RPBE gives H diffusion along the Σ3 (112)[1-10] symmetric tilt grain boundary in fcc Cu (remark: the same calculation in r2SCAN missed its lab check) an energy of the substitutional H above the most stable state of H there of 0.52 eV and an energy of the interstitial H above the most stable state of H there of 0.00 eV.

RPBE gives H diffusion along the Σ11 (332)[1-10] symmetric tilt grain boundary in bcc Mo (remark: the same calculation in r2SCAN missed its lab check) an energy of the substitutional H above the most stable state of H there of 1.56 eV and an energy of the interstitial H above the most stable state of H there of 0.00 eV.